{"formula": "Fe3Co5", "sg": "Pmm2", "xc": "EAM (force field)", "bulk modulus [GPa]": 193}
{"formula": "GeMgO2", "sg": "P21/m", "case": "in the SnMgO2 lattice", "xc": "r²SCAN", "mean electron mass [electron masses]": 0.56}